Ni₃Si₂ (P2₁/m), neutral vacancy on the nickel sublattice | r²SCAN with the RPA's correction | formation energy of a neutral vacancy of the least electronegative element, including the random phase approximation correction 0.98 eV